DFT results

CaO6Cl2 in C2/c | r²SCAN | average of the 3 shortest interatomic distances from the Cl site: 1.498 angstrom